Computed values

formula & system & theory & remark & result \\
\hline
clean Ir(111) & band of the antisymmetric C-H stretch of CH3 bonded to C (4 modes per cell) at the reacting site before the step ZnEt* → Zn* + Et* (earlier: ZnEt2 dissociates at its bond to Et), 1.0 nm² supercell & rev-vdW-DF2 & not checked against measurements & infrared intensity I$_{⊥}$ (per cell, field perpendicular to the surface plane) 21 km/mol \\
clean Si(111)-2×2 with adatoms & band of the umbrella of GeH3 bonded to Si (2 modes per cell) at the reacting site after the step Ge2H6(g) → GeH3* + GeH3* (at an adatom and the nearest rest atom (bare Si and bare Si)), 1.5 nm² cell & r2SCAN+rVV10 & not checked against measurements; the product may have lower forms & infrared intensity I$_{⊥}$ (per cell, field perpendicular to the surface plane) 210 km/mol \\
α-cristobalite SiO$_{2}$(101) with a surface NH$_{2}$ density of 4.9 nm⁻² & band of the symmetric N-H stretch of weakly hydrogen-bonded NH2 bonded to Si (the higher in wavenumber of 2 such; 3 modes per cell) at the reacting site before the step N-H* + HfCl4 → N-HfCl3* + HCl, 1.6 nm² supercell & DFT (PBEsol) & not checked against measurements; one of several forms of this termination & infrared intensity I$_{⊥}$ (per cell, field perpendicular to the surface plane) 0.6 km/mol \\
bare Ru(0001) & band of the Ru-C stretch of CH bonded to two C and Ru (mixed with the skeletal bend at CH bonded to two C and Ru; the lower in wavenumber of 2 such; 2 modes per cell) at the reacting site after the step RuCp2 → Ru(C5H5)* + C5H5*, 1.0 nm² cell & rev-vdW-DF2 & not checked against measurements; the product may have lower forms & infrared intensity I$_{⊥}$ (per cell, field perpendicular to the surface plane) 0.0 km/mol \\
amorphous InGaZnO4 with 6.9 OH per nm² & band of the Ga-O stretch of OH bonded to Ga (the lower in wavenumber of 2 such; one mode per cell) at the reacting site after the step O-ZrCl3* + H2O → O-ZrCl2(OH)* + HCl (earlier: ZrCl4 binds at O-H and loses Cl as HCl), 1.2 nm² cell & r2SCAN+rVV10 & not checked against measurements; one small patch, and a learned potential made the glass; other bonds also changed, which the equation doesn't show; the product may have lower forms & infrared intensity I$_{⊥}$ (per cell, field perpendicular to the surface plane) 5.5 km/mol \\
β-Si$_{3}$N$_{4}$(0001) surface terminated with 6.0 NH$_{2}$ and 6.0 NH per nm² & band of the C-C stretch of CH3 bonded to C (mixed with the N-C stretch of CH2 bonded to C and N; Si-N stretch of NH bonded to Hf and Si; the lower in wavenumber of 2 such; 2 modes per cell) at the reacting site after the step N-H* + Hf(NEtMe)4 → N-Hf(NEtMe)3* + HNEtMe, 1.5 nm² supercell & DFT (PBEsol) & not checked against measurements; the product may have lower forms; rough, from few k-points & IR intensity per cell summed over both in-plane directions 89 km/mol \\
AlN(10-10), with one NH2 on each top Al and one H on each top N & band of the N-C stretch of CH3 bonded to N (mixed with the C-C stretch of CH3 bonded to C; the 3rd highest in wavenumber of 3 such; 2 modes per cell) at the reacting site after the step N-H* + Hf(NEtMe)4 → N-Hf(NEtMe)3* + HNEtMe, 0.9 nm² cell & rev-vdW-DF2 & not checked against measurements; the product may have lower forms & infrared intensity I$_{⊥}$ (per cell, field perpendicular to the surface plane) 5.0 km/mol \\
GaN(10$\bar{1}$0) with 1 ML NH$_{2}$ atop surface Ga and 1 ML H atop surface N (one per site) & band of the bend of NH bonded to Ga and Si (the higher in wavenumber of 2 such; one mode per cell) at the reacting site after the step N-H* + SiMe3(NMe2) → N-SiMe3* + HNMe2, 1.0 nm² supercell & rev-vdW-DF2 & not checked against measurements; the product may have lower forms & infrared intensity I$_{⊥}$ (per cell, field perpendicular to the surface plane) 25 km/mol \\
clean W(110) & band of the symmetric W-O stretch of O bonded to Mo and three W (one mode per cell) at the reacting site after the step MoO2Cl* → MoO2* + Cl* (earlier: MoO2Cl2 dissociates at its bond to Cl), 1.1 nm² supercell & r2SCAN+rVV10 & not checked against measurements; other bonds also changed, which the equation doesn't show; the product may have lower forms & infrared intensity I$_{⊥}$ (per cell, field perpendicular to the surface plane) 1.4 km/mol \\
O-terminated TiN(111) (a full O layer at the next N sites) with H on 1/3 of the O atoms & band of the bend of OH bonded to three Ti (mixed with the symmetric Ti-O stretch of O bonded to three Ti; the higher in wavenumber of 2 such; 3 modes per cell), 0.9 nm² supercell & r2SCAN+rVV10 & not checked against measurements; an idealized termination & infrared intensity I$_{⊥}$ (per cell, field perpendicular to the surface plane) 0.0 km/mol \\
hydroxylated MgO(111) surface (13.1 bridging OH/nm²) & band of the Hf-O stretch of O bonded to Hf and three Mg (mixed with the Mg-O stretch of O bonded to Hf and three Mg; one mode per cell) at the reacting site after the step O-H* + Hf(NMe2)4 → O-Hf(NMe2)3* + HNMe2, 0.9 nm² supercell & DFT (PBEsol) & not checked against measurements; the product may have lower forms & infrared intensity I$_{⊥}$ (per cell, field perpendicular to the surface plane) 120 km/mol \\
hydroxylated α-Al2O3(0001), with 5.1 terminal OH and 5.1 bridging OH per nm² & band of the antisymmetric Al-O stretch of OH bonded to three Al (mixed with the bend of OH bonded to Al; motion of the slab's own bonds; 9 modes per cell), 1.4 nm² cell & DFT (PBEsol) & not checked against measurements; rough, from few k-points & IR intensity per cell summed over both in-plane directions 2100 km/mol \\
clean Mo(110) & band of the C-N stretch of NH bonded to C and two Mo (mixed with the bend of CH bonded to two C and two Mo; one mode per cell) at the reacting site after the step aniline → NHPh* + H* (aniline dissociates at a bond to H), 1.1 nm² supercell & r2SCAN+rVV10 & not checked against measurements; the product may have lower forms & infrared intensity I$_{⊥}$ (per cell, field perpendicular to the surface plane) 0.3 km/mol \\
bare ($\bar{1}$11) surface of monoclinic ZrO$_{2}$ & band of the Hf-O stretch of O bonded to Hf and two Zr (mixed with the skeletal bend at Zr bonded to seven O; one mode per cell) at the reacting site after the step HfCl4 → HfCl3* + Cl*, 1.3 nm² supercell & DFT (PBEsol) & not checked against measurements; the product may have lower forms; rough, from few k-points & IR intensity per cell summed over both in-plane directions 380 km/mol \\
pristine Ge(100) in the p(2×2) asymmetric-dimer structure & band of the symmetric C-H stretch of CH3 bonded to C (4 modes per cell) at the reacting site after the step Hf(NEtMe)4 → Hf(NEtMe)3* + NEtMe*, 1.3 nm² supercell & r2SCAN+rVV10 & not checked against measurements; the product may have lower forms & infrared intensity I$_{⊥}$ (per cell, field perpendicular to the surface plane) 7.6 km/mol \\
ZnS(110) (B3 structure) with a partially dissociated H$_{2}$S layer (1:1 with surface Zn, one-third present as SH + H) & band of the less bonded S-H stretch of hydrogen-bonded SH2 bonded to Zn (the higher in wavenumber of 2 such; one mode per cell) at the reacting site after the step S-H* + SiMe3(NMe2) → S-SiMe3* + HNMe2, 1.2 nm² supercell & rev-vdW-DF2 & not checked against measurements; the product may have lower forms & infrared intensity I$_{⊥}$ (per cell, field perpendicular to the surface plane) 7.2 km/mol \\